Crystal; Space group; Functional; Atomic volume [Å³/atom]
Ta5Pd; P4/mmm; DFT (PBEsol); 17.2